First-principles data

Crystal & Space group & System & Functional & Result & measured \\
\hline
Ba$_{3}$O$_{2}$ & P4/nmm, tetragonal & - & r²SCAN+rVV10 & calculated density 5.42 g/cm3; energy relative to competing phases 66 meV atom⁻¹; cohesive energy per atom 4.67 eV per atom; DOS at the Fermi level 0.39 per eV per atom & - \\
Ba2Ag7 & Cmcm & - & r²SCAN+rVV10 & calculated density 8.26 g/cm3; energy relative to competing phases 50 meV atom⁻¹; cohesive energy per atom 3.08 eV per atom; DOS at the Fermi level 0.49 per eV per atom & - \\
NiCoFe$_{2}$ & P2/m, monoclinic & - & DFT-r2SCAN & calculated density 8.33 g/cm3; energy relative to competing phases 40 meV atom⁻¹; cohesive energy per atom 4.80 eV per atom; DOS at the Fermi level 0.39 per eV per atom & - \\
PdCrNbO6 & P-421m & - & DFT-r2SCAN & calculated density 5.94 g/cm3; energy relative to competing phases 55 meV atom⁻¹; cohesive energy per atom 5.40 eV per atom & - \\
WSi2 & C222 & - & DFT-PBEsol & calculated density 9.95 g/cm3; energy relative to competing phases 20 meV atom⁻¹; DOS at the Fermi level 0.06 per eV per atom & WSi2 (tetragonal, I4/mmm): density 9.87 g/cm³ (theoretical density) \\
CaGeP2S6 & P1 & - & DFT-r2SCAN & calculated density 2.47 g/cm3; energy relative to competing phases 64 meV atom⁻¹; cohesive energy per atom 3.76 eV per atom & - \\
Zn5Ga12O2N14 & Pm & - & DFT-r2SCAN & calculated density 5.79 g/cm3; energy relative to competing phases 36 meV atom⁻¹; cohesive energy per atom 4.10 eV per atom & - \\
AuPtTe$_{4}$ & P$\bar{3}$m1, trigonal & no spin & r²SCAN+rVV10 & calculated density 9.85 g/cm3; cohesive energy per atom 3.56 eV per atom; DOS at the Fermi level 0.518 per eV per atom & - \\